tetragonal LaPt2ZnSi(100) (No. 129), 4.2 Å slab by HSE -> calculated band gap E_g 0.00 eV
orthorhombic MgTa2S4 (No. 44), neutral antisite sulfur on the magnesium sublattice, 35-atom simulation cell, with respect to the elemental phases by rev-vdW-DF2 (remark: doubtful: it includes the strain energy of another functional's geometry) -> E_form 1.89 eV
triclinic In2CrMnO6 (No. 1), neutral oxygen vacancy (site 1 of 6), 30-atom simulation cell by HISS -> calculated max. energy gap near E_F 1.348 eV, calculated E_LUMO − E_HOMO 1.348 eV, net magnetic moment of the simulation cell (spin only) 21 μB, highest spin moment of any atom 4.118 μB
Ti5Cr (Cmmm), (100) surface, 8.9 Å film by MACE-MPA-0 (machine-learned potential) -> surface energy per unit area 1.63 J m⁻²